{"compound": "Ni3Pd2", "space_group": "R-3m, #166", "method": "r2SCAN meta-GGA", "volume scaling exponent of the magnetic moment": 0.69, "bulk modulus [GPa]": 186}
{"compound": "EuSi2", "space_group": "I41/amd", "method": "r2SCAN meta-GGA", "volume scaling exponent of the magnetic moment": 0.04, "bulk modulus [GPa]": 62.4}
{"compound": "Sc4RuIn3", "space_group": "P4/mmm, #123", "method": "r2SCAN meta-GGA", "volume scaling exponent of the magnetic moment": 0.38, "bulk modulus [GPa]": 83.2}
{"compound": "CoNbTe2", "space_group": "Cmce", "method": "r2SCAN+rVV10", "volume scaling exponent of the magnetic moment": 1.25, "bulk modulus [GPa]": 35.5}